Simulation summary

r2SCAN ΔSCF on r2SCAN+rVV10 geometries predicts that a surface Ir atom (bonded to H and 9 Ir; 0.1 Å above the adsorbate-free surface's top heavy atom) beside intact adsorbed AlHMe2 on adsorbate-free Ir(111) (0.98 nm⁻² coverage) (remark: its lab check passed, but had no case like this; at best metastable, as a reacted form is lower) has an E_B(Ir 4f7/2) (E_F = 0, calibrated to one experimental line) of 60.51 eV, a XPS chemical shift of Ir 4f7/2 from the substrate component of -0.30 eV, an Ir 4f7/2 CLS in the initial-state approximation, relative to the substrate peak of -0.32 eV and a relaxation contribution to the Ir 4f7/2 chemical shift with respect to the substrate peak of 0.02 eV.